Simulation summary

We ran PET-OMat-S (machine-learned potential) on Li2MgZnN2 (space group R3m) and found that its Voigt–Reuss–Hill shear modulus is 79.49 GPa, its Hill-averaged Young's modulus is 190.6 GPa, its elastic stiffness coefficient c11 is 206.8 GPa, its elastic stiffness coefficient c12 is 47.17 GPa, its elastic stiffness coefficient c13 is 62.91 GPa and its elastic stiffness coefficient c33 is 190.7 GPa.
We ran MACE-MPA-0 (machine-learned potential) on NaPd2H (space group #227) and found that its K0 is 68 GPa.
When In3AlP2Sb2 (space group #25) (lattice parameters set to In3AlAs2Sb2 values) is calculated with GW (G0W0@HSE06), the calculated direct band gap is 0.583 eV.
When Mg5PdAl (space group P4/mmm) is calculated with DFT-HSE06, the K0 is 53 GPa.
We ran DFT-PBEsol on ordered MoGe0.5Si1.5 (space group #123) and found that its elastic stiffness coefficient c33 is 482.9 GPa, its elastic stiffness coefficient c44 is 193.3 GPa, its ν (Hill average) is 0.169, its polycrystalline P-wave velocity is 7.948 km s⁻¹, its speed of sound (shear waves, polycrystal) is 5.017 km s⁻¹ and its Debye temperature (elastic) is 687.7 K.
When AlSiTe (space group #166) is calculated with r²SCAN+rVV10 (remark: without LO-TO splitting), the highest phonon wavenumber at q = 0 (without LO–TO splitting) is 487 cm-1.
When InMnO3 (space group #194) (pressurized to 3 GPa) is calculated with DFT-r2SCAN, the net spin moment is 0.80 μB per atom.
We ran DFT (LDA) on V2Ni2PtPd (space group #25) (biaxially strained by -0.5% in the (100) plane) and found that its density of states within about 0.2 eV of the Fermi energy is 0.858 states/eV per atom.
We ran SevenNet-l3i5 (machine-learned potential) on SrTiPt (space group #129) and found that its lowest optical phonon frequency at Γ (imaginary shown as negative) is 49.97 cm-1.
When MnBeZn2O4 (space group #121) (-1.6% strain applied along the [110] axis) is calculated with MS1, the highest spin moment of any atom is 4.442 μ_B.
When SnGe4Si (space group #44) (pressurized to 4.5 GPa) is calculated with QSGW, the calculated band gap is 0.86 eV.
When Cd2In3GaO8 (space group #166) is calculated with PET-OMAD-S (machine-learned potential), the volume is 13.3 A^3/atom.